Ag5SbS6 [C2/m]
functional: DFT (r2SCAN)
PDOS(E_F) of silver 4d orbitals per eV per atom of Ag: 0.27
PDOS(E_F) of antimony 5s orbitals per eV per atom of Sb: 0.070
PDOS(E_F) of antimony 5p orbitals per eV per atom of Sb: 0.045
PDOS(E_F) of sulfur 3p orbitals per eV per atom of S: 0.59

Sc4Ru2RhIn [#166]
functional: DFT (r2SCAN)
PDOS(E_F) of scandium 3d orbitals per eV per atom of Sc: 0.50
PDOS(E_F) of ruthenium 4d orbitals per eV per atom of Ru: 0.44
PDOS(E_F) of rhodium 4d orbitals per eV per atom of Rh: 0.29
PDOS(E_F) of indium 5s orbitals per eV per atom of In: 0.065
PDOS(E_F) of indium 5p orbitals per eV per atom of In: 0.55

Zr10NiSnSb4 [#97]
functional: DFT (r2SCAN)
PDOS(E_F) of zirconium 4d orbitals per eV per atom of Zr: 0.86
PDOS(E_F) of nickel 3d orbitals per eV per atom of Ni: 0.79
PDOS(E_F) of tin 5s orbitals per eV per atom of Sn: 0.012
PDOS(E_F) of tin 5p orbitals per eV per atom of Sn: 0.18
PDOS(E_F) of antimony 5s orbitals per eV per atom of Sb: 0.009
PDOS(E_F) of antimony 5p orbitals per eV per atom of Sb: 0.078

AuSb2As [R-3m]
functional: DFT (r2SCAN)
PDOS(E_F) of gold 5d orbitals per eV per atom of Au: 0.10
PDOS(E_F) of antimony 5s orbitals per eV per atom of Sb: 0.038
PDOS(E_F) of antimony 5p orbitals per eV per atom of Sb: 0.53
PDOS(E_F) of arsenic 4s orbitals per eV per atom of As: 0.054
PDOS(E_F) of arsenic 4p orbitals per eV per atom of As: 0.28

YCu12 [#139]
functional: DFT (r2SCAN)
PDOS(E_F) of yttrium 4d orbitals per eV per atom of Y: 0.81
PDOS(E_F) of copper 3d orbitals per eV per atom of Cu: 0.10

Hf12Al3Sn [#123]
functional: DFT (r2SCAN)
PDOS(E_F) of hafnium 5d orbitals per eV per atom of Hf: 0.77
PDOS(E_F) of aluminum 3p orbitals per eV per atom of Al: 0.22
PDOS(E_F) of tin 5s orbitals per eV per atom of Sn: 0.015
PDOS(E_F) of tin 5p orbitals per eV per atom of Sn: 0.31

Hf4Bi3S [#59]
functional: r²SCAN+rVV10
PDOS(E_F) of hafnium 5d orbitals per eV per atom of Hf: 0.44
PDOS(E_F) of bismuth 6s orbitals per eV per atom of Bi: 0.025
PDOS(E_F) of bismuth 6p orbitals per eV per atom of Bi: 0.34
PDOS(E_F) of sulfur 3p orbitals per eV per atom of S: 0.10

MgZnGa5 [#123]
functional: DFT (r2SCAN)
PDOS(E_F) of zinc 3d orbitals per eV per atom of Zn: 0.017
PDOS(E_F) of gallium 4s orbitals per eV per atom of Ga: 0.11
PDOS(E_F) of gallium 4p orbitals per eV per atom of Ga: 0.34

Y2InB2 [#65]
functional: DFT (r2SCAN)
PDOS(E_F) of yttrium 4d orbitals per eV per atom of Y: 0.82
PDOS(E_F) of indium 5s orbitals per eV per atom of In: 0.055
PDOS(E_F) of indium 5p orbitals per eV per atom of In: 0.29
PDOS(E_F) of boron 2p orbitals per eV per atom of B: 0.23

BaAu11Al [#12]
functional: DFT (r2SCAN)
PDOS(E_F) of barium 5d orbitals per eV per atom of Ba: 0.34
PDOS(E_F) of gold 5d orbitals per eV per atom of Au: 0.073
PDOS(E_F) of aluminum 3p orbitals per eV per atom of Al: 0.43

Cm4Rh3Cu [#25]
functional: DFT (r2SCAN)
Cm 6d partial density of states at the Fermi level per eV per Cm atom: 0.60
Cm 5f partial density of states at the Fermi level per eV per Cm atom: 0.088
PDOS(E_F) of rhodium 4d orbitals per eV per atom of Rh: 0.25
PDOS(E_F) of copper 3d orbitals per eV per atom of Cu: 0.077

Mg3Zn2Ga4 [#12]
functional: DFT (r2SCAN)
PDOS(E_F) of zinc 3d orbitals per eV per atom of Zn: 0.009
PDOS(E_F) of gallium 4s orbitals per eV per atom of Ga: 0.074
PDOS(E_F) of gallium 4p orbitals per eV per atom of Ga: 0.28

Sc6PTe3S2 [#12]
functional: DFT (r2SCAN)
PDOS(E_F) of scandium 3d orbitals per eV per atom of Sc: 0.71
PDOS(E_F) of phosphorus 3p orbitals per eV per atom of P: 0.037
PDOS(E_F) of tellurium 5s orbitals per eV per atom of Te: 0.005
PDOS(E_F) of tellurium 5p orbitals per eV per atom of Te: 0.069
PDOS(E_F) of sulfur 3p orbitals per eV per atom of S: 0.030

Pt6CuSn [P4/mmm]
functional: DFT (r2SCAN)
PDOS(E_F) of platinum 5d orbitals per eV per atom of Pt: 0.99
PDOS(E_F) of copper 3d orbitals per eV per atom of Cu: 0.51
PDOS(E_F) of tin 5s orbitals per eV per atom of Sn: 0.25
PDOS(E_F) of tin 5p orbitals per eV per atom of Sn: 0.16

Nb4Ru5Zn [#123]
functional: DFT (r2SCAN)
PDOS(E_F) of niobium 4d orbitals per eV per atom of Nb: 1.03
PDOS(E_F) of ruthenium 4d orbitals per eV per atom of Ru: 0.70
PDOS(E_F) of zinc 3d orbitals per eV per atom of Zn: 0.008

La2Rh2Sn [P4/mbm]
functional: DFT (r2SCAN)
PDOS(E_F) of lanthanum 5d orbitals per eV per atom of La: 0.44
PDOS(E_F) of lanthanum 4f orbitals per eV per atom of La: 0.073
PDOS(E_F) of rhodium 4d orbitals per eV per atom of Rh: 0.39
PDOS(E_F) of tin 5s orbitals per eV per atom of Sn: 0.032
PDOS(E_F) of tin 5p orbitals per eV per atom of Sn: 0.56